Task: estimate the r²SCAN+SOC result for Ta₄Ge₃P [R3̄m, No. 166].
Answer: density of states within about 0.2 eV of the Fermi level 0.355 states/eV per atom

Q: What does r2SCAN give for Hf2CoAl3 [Cmmm] (on the lattice of Ti2CoAl3)?
A: The density of states within about 0.2 eV of the Fermi level is 0.745 states/eV per atom.

Task: estimate the TASK result for Ag₃PSe₄ [P4̄3m, No. 215] (with the lattice vectors of Ag₃PS₄).
Answer: density of states within about 0.2 eV of the Fermi level 0.044 states/eV per atom

Q: What does r²SCAN+rVV10 give for Sn2ReS3Se3 [Cm]?
A: The density of states within about 0.2 eV of the Fermi level is 0.165 states/eV per atom.

Q: What does r2SCAN give for Ba₂IrCuCd₄ [Amm2, No. 38]?
A: The density of states within about 0.2 eV of the Fermi level is 0.477 states/eV per atom.

Q: What does r²SCAN+SOC give for TiFe₂Cd [P4/mmm, No. 123] (remark: doubtful)?
A: The density of states within about 0.2 eV of the Fermi level is 0.880 states/eV per atom, the largest spin moment on one atom is 2.681 μB and the largest orbital moment on one atom, in size is 0.059 μB.

Task: estimate the PBEsol result for TiFe2CoNi [P4mm] (on the lattice of MnFe2CoNi).
Answer: density of states within about 0.2 eV of the Fermi level 1.272 states/eV per atom, spin polarisation near the Fermi level 16.00 % and largest spin moment on one atom 2.220 μB

Q: What does r²SCAN+SOC give for VRuFeIn [F-43m] (remark: doubtful: a missing or small moment may come from starting with too little spin, or none)?
A: The density of states within about 0.2 eV of the Fermi level is 0.133 states/eV per atom.

Q: What does r2SCAN give for Sr₂HfNiO₆ [P4/mmm, No. 123] (-1.5% isotropic strain within the (110) plane) (remark: doubtful: the average over energy may be far from the value at the Fermi level itself, and can even change the other way)?
A: The density of states within about 0.2 eV of the Fermi level is 0.400 states/eV per atom.

Q: What does MS-PBEl give for Ca₂W₂N₅ [C2/m, No. 12]?
A: The density of states within about 0.2 eV of the Fermi level is 0.172 states/eV per atom.

Q: What does LDA give for CoReSe₄ [Cmmm, No. 65]?
A: The density of states within about 0.2 eV of the Fermi level is 0.918 states/eV per atom.

Task: estimate the WC result for TaCr₂ [Fd3̄m, No. 227].
Answer: density of states within about 0.2 eV of the Fermi level 1.028 states/eV per atom

Q: What does N12 give for Zr₂IrRh₃ [R3̄m, No. 166]?
A: The density of states within about 0.2 eV of the Fermi level is 1.055 states/eV per atom.

Task: estimate the r2SCAN result for ordered Sn₀.₅Ge₀.₁₂₅Si₀.₃₇₅ [Cm, No. 8] (-0.8% isotropic strain within the (001) plane).
Answer: density of states within about 0.2 eV of the Fermi level 0.033 states/eV per atom, energy relative to the unstrained cell 1.364 meV/atom and mean in-plane stress, positive in tension -0.947 GPa

Task: estimate the r2SCAN result for CoAg4Cu3 [P3m1] (+1.5% biaxial strain in the (10-10) plane).
Answer: density of states within about 0.2 eV of the Fermi level 0.380 states/eV per atom, spin polarisation near the Fermi level -27.75 %, largest spin moment on one atom 2.072 μB, energy relative to the unstrained cell 2.527 meV/atom and mean in-plane stress, positive in tension 2.253 GPa

Task: estimate the r²SCAN+rVV10 result for Pt₃TeS₃Se₂ [P3m1, No. 156] (-3% (0001) biaxial strain, out-of-plane dimension fixed).
Answer: density of states within about 0.2 eV of the Fermi level 0.160 states/eV per atom

Task: estimate the MS-PBEl result for HfTiVTe₆ [P3m1, No. 156].
Answer: density of states within about 0.2 eV of the Fermi level 0.455 states/eV per atom, spin polarisation near the Fermi level 31.91 % and largest spin moment on one atom 1.617 μB

Task: estimate the r2SCAN result for Os4Al [I4/m].
Answer: density of states within about 0.2 eV of the Fermi level 0.875 states/eV per atom

Task: estimate the LDA result for MnRhNiZn [Pmmm].
Answer: density of states within about 0.2 eV of the Fermi level 0.470 states/eV per atom, spin polarisation near the Fermi level 55.05 %, largest spin moment on one atom 3.289 μB, magnetocrystalline anisotropy (positive for an easy axis) -0.016 meV/atom, magnetocrystalline anisotropy per volume (positive for an easy axis) -0.219 MJ/m³ and orbital moment of the most magnetic element 0.018 μB

Task: estimate the optB86b-vdW result for Fe₂Pt [P3̄m1, No. 164] (under 20 GPa pressure).
Answer: density of states within about 0.2 eV of the Fermi level 1.204 states/eV per atom, spin polarisation near the Fermi level -67.44 % and largest spin moment on one atom 2.662 μB

Task: estimate the LDA result for V₂CrRuN₄ [P3m1, No. 156] (under uniaxial strain of -3.6% in the [11̄00] direction, other dimensions fixed).
Answer: density of states within about 0.2 eV of the Fermi level 0.587 states/eV per atom

Task: estimate the mBEEF result for VGaSe₂ [R3̄m, No. 166].
Answer: density of states within about 0.2 eV of the Fermi level 0.565 states/eV per atom and mean Fermi velocity 4.292 10⁵ m/s

Task: estimate the SCAN result for SrAgAl3Ga3 [P4mm] (-1.5% biaxial strain in the (100) plane).
Answer: density of states within about 0.2 eV of the Fermi level 0.239 states/eV per atom

Task: estimate the r2SCAN result for MnP-type PdSn (uniaxial [010] strain of -0.8%).
Answer: density of states within about 0.2 eV of the Fermi level 0.229 states/eV per atom, energy relative to the unstrained cell 0.144 meV/atom and uniaxial stress, positive in tension -0.293 GPa